{"compound": "reaction Al(N(CH3)2)3* → Al(N(CH3)2)2* + N(CH3)2* on Al-terminated θ-CuAl2(001) precovered with 3.3 (Cp) per nm²", "system": "surface cell area 1.83 nm²", "method": "rev-vdW-DF2", "remark": "the surface itself rearranges; the layer rearranges into a higher form than its reference, and a lower one may exist; the search may have missed a lower arrangement of the layer", "transition-state Al–N bond length for the bond being broken [Å]": 2.88, "magnitude of the TS imaginary frequency with the slab atoms held fixed [cm^-1]": 118, "transition-state net Bader charge of the adsorbate [e]": -0.03, "ZPE difference between transition state and initial state [eV]": 0.04}